compound; symmetry; functional; remark; formation energy [eV/atom]; experiment
LuScN2; P3m1; optB88-vdW; doubtful: it includes the strain energy of another functional's geometry; -2.1; -
zirconium nickel oxide (Zr3NiO); Cmcm; r2SCAN+rVV10; -; -1.4; -
Al2Cl2I3Br; P1; vdW-DF3-opt1; -; -1.3; -
titanium zinc indium carbide (Ti4ZnInC2); P-6m2; SOGGA; -; -0.7; -
intermetallic NbZn3Pt4; I4/mmm; r2SCAN; -; -0.5; -
gallium(III) arsenate; I-4; HSE06; -; -1.6; GaAsO4 (P3121): formation enthalpy = -240.6 kcal/mol (298 K)
rubidium potassium platinum hydride (RbKPtH2); R3m; MACE-MPA-0+D3(BJ) (machine-learned potential); -; -0.3; -
intermetallic TaAgAl2; P4/mmm; HSE06; doubtful: it includes the strain energy of another functional's geometry; -0.2; -
GaB3Sb3As; Pmm2; vdW-DF3-opt1; -; 0.3; -
barium strontium titanium oxide (BaSr3Ti4O12); P4/mmm; r2SCAN; -; -3.4; -
GaAlNAs; Cc; PET-OMat-S (machine-learned potential); -; -0.5; -
magnesium hafnium titanium oxide (Mg2HfTiO6); R3; SevenNet-l3i5 (machine-learned potential); -; -3.0; -
strontium calcium tin selenide (SrCaSn4Se6); C2/m; r2SCAN; -; -1.0; -
Heusler YCu2In; -; PET-OMAD-S (machine-learned potential); -; -0.4; -
copper indium boride (Cu2In2B); Immm; HSE06; -; 0.4; -
RbGdIn2I6; R3; MACE-MPA-0 (machine-learned potential); -; -1.2; -
strontium lead selenide (Sr2PbSe3); P-3m1; MACE-MPA-0 (machine-learned potential); -; -1.6; -
barium lead tungsten oxide (BaPbW2O8); I-4m2; HSE06; -; -2.3; -
ruthenium molybdenum nitride (Ru2Mo3N5); P-6m2; PBEsol; -; -0.1; -
Al7P2Sb5; R3m; PET-MAD-S 1.6+D3(BJ) (machine-learned potential); -; -0.3; -
NiAs-type scandium monotelluride; -; LDA; -; -1.3; -
Bi4As2Se3O; Cm; HSE06; doubtful: it includes the strain energy of another functional's geometry; -0.3; -
TaRhCo; P63/mmc; WC; doubtful: it includes the strain energy of another functional's geometry; -0.4; -
Rb4HClBr2; P2/m; SevenNet-0 (machine-learned potential); -; -1.5; -